{"formula": "Fe3GeO6", "sg": "Ima2", "xc": "r2SCAN+U", "largest atomic magnetic moment [μB]": 3.92, "magnetic polarization J [T]": 0.97, "absolute value of the spin polarization at E_F [%]": 100, "E(lowest non-FM order) − E(FM) [meV per magnetic atom]": -110}
{"formula": "Ac2MnVO6", "sg": "R-3", "xc": "r2SCAN+rVV10", "largest atomic magnetic moment [μB]": 3.94, "magnetic polarization J [T]": 0.55, "E(lowest non-FM order) − E(FM) [meV per magnetic atom]": 4.2}
{"formula": "NaSe2V", "sg": "P2/c", "xc": "PBE", "largest atomic magnetic moment [μB]": 1.84, "magnetic polarization J [T]": 0.28, "absolute value of the spin polarization at E_F [%]": 100, "E(lowest non-FM order) − E(FM) [meV per magnetic atom]": 30}
{"formula": "F5MoNV", "sg": "P4cc", "xc": "r2SCAN+rVV10", "largest atomic magnetic moment [μB]": 1.50, "magnetic polarization J [T]": 0.10, "E(lowest non-FM order) − E(FM) [meV per magnetic atom]": 9}
{"formula": "Cs5GdS4", "sg": "I-4", "xc": "PBE", "largest atomic magnetic moment [μB]": 6.90, "magnetic polarization J [T]": 0.19, "E(lowest non-FM order) − E(FM) [meV per magnetic atom]": 0.0}
{"formula": "As2Mn2NiZn", "sg": "C2", "xc": "r2SCAN", "largest atomic magnetic moment [μB]": 4.01, "magnetic polarization J [T]": 0.00, "absolute value of the spin polarization at E_F [%]": 0.0, "E(lowest non-FM order) − E(FM) [meV per magnetic atom]": -54}
{"formula": "Cl2I2MnTi", "sg": "P-3m1", "xc": "r2SCAN+U+rVV10", "remark": "the magnetic order is undecided", "largest atomic magnetic moment [μB]": 4.59, "magnetic polarization J [T]": 0.48, "E(lowest non-FM order) − E(FM) [meV per magnetic atom]": 0.0}
{"formula": "Sr2MnUO6", "sg": "P21/c", "xc": "r2SCAN", "remark": "the magnetic order is undecided", "largest atomic magnetic moment [μB]": 4.08, "magnetic polarization J [T]": 0.41, "E(lowest non-FM order) − E(FM) [meV per magnetic atom]": 1}